First-principles data

anatase TiO2, point defect Pd_i
functional: G0W0@r2SCAN + r2SCAN relaxation energies
remark: a lower state may be missing; less sure for a partly filled d or f shell; an unsure finite-size correction; the host's gap is unsure; not converged with the cell's size; not checked against measurements
trap level E_t − E_v (4+/2+): 1.14 eV

ferroelectric LiNbO3, point defect P_i
functional: DD-RSH-CAM
remark: a lower state may be missing; an unsure finite-size correction; this method missed its lab check
trap level E_t − E_v (5+/3+): 3.86 eV
trap depth E_c − E_t (5+/3+): 2.43 eV

tungstenite (WS2) (space group P63/mmc), point defect Y_W
functional: G0W0@r2SCAN + r2SCAN+rVV10 relaxation energies
remark: less sure for a partly filled d or f shell; the carriers may be the host's own; not converged with the cell's size; not checked against measurements
trap level E_t − E_v (−/2−): 0.97 eV

Al7InN8 (space group Cm), bismuth-on-aluminum substitution, an ordered alloy, on the 2a site with 4 N neighbours at a mean 1.91 Å
functional: G0W0@r2SCAN + r2SCAN relaxation energies
remark: spin-orbit coupling matters here, and is left out; the host's gap may be too narrow; not converged with the cell's size; not checked against measurements
trap level E_t − E_v (2+/+): 1.69 eV
trap level E_t − E_v (+/0): 2.41 eV

Cl_Se in free-standing monolayer 1T-ZrSe2
functional: rev-vdW-DF2
remark: a shallow level, mostly set by the cell's size; depends on the cell's size; such values missed their lab check
trap level E_t − E_v (+/0): 0.30 eV
trap depth E_c − E_t (+/0): 0.15 eV
position of the +1/0 defect transition level relative to E_vac: -5.46 eV

zinc-blende Ge0.5Si0.5 (space group F-43m), point defect Pd_Si
functional: DD-RSH-CAM
remark: less sure for a partly filled d or f shell
trap level E_t − E_v (0/−): 0.76 eV
trap depth E_c − E_t (0/−): 0.25 eV

ordered Hf0.5Zr0.5O2 (space group P21), point defect B_i, chemically ordered alloy
functional: r2SCAN with HSE06 band edges
remark: a lower state may be missing; the host's gap may be too narrow
trap level E_t − E_v (3+/+): 4.06 eV
trap depth E_c − E_t (3+/+): 1.65 eV
trap level E_t − E_v (+/−): 4.10 eV
trap depth E_c − E_t (+/−): 1.61 eV

MgAl2O4 spinel, point defect Mo_Al
functional: DD-RSH-CAM
remark: less sure for a partly filled d or f shell; the host's gap may be too wide
trap level E_t − E_v (0/−): 8.00 eV
trap depth E_c − E_t (0/−): 1.23 eV

Si, v_Si-Zn_Si, charge-state-specific ground-state geometry
functional: HSE06 hybrid DFT
remark: the spin is unsure
trap level E_t − E_v (−/2−): 0.96 eV

rhombohedral AlF3, point defect Cu_i
functional: DD-RSH-CAM
remark: a lower state may be missing; less sure for a partly filled d or f shell; the carriers may be the host's own; a charge may not be stable; the host's gap may be too wide; this method missed its lab check
trap level E_t − E_v (3+/2+): 1.64 eV
trap depth E_c − E_t (3+/2+): 13.88 eV

InGaZnO4 (space group P2/m), point defect N_O, cation-ordered structure, O site coordinated by 2 Ga + 2 Zn, average distance 2.03 Å, total magnetic moment 2 μB for q = +1 and 1 μB for q = 0, metastable configuration for q = +1
functional: HISS
remark: one charge is never the lowest (negative U); this method missed its lab check
trap level E_t − E_v (+/0): 0.76 eV
trap depth E_c − E_t (+/0): 3.29 eV

4H-SiC, point defect Mn_i
functional: r2SCAN with HSE06 band edges
remark: a lower state may be missing; less sure for a partly filled d or f shell; the host's gap may be too narrow
trap level E_t − E_v (2+/+): 0.98 eV
trap depth E_c − E_t (2+/+): 2.15 eV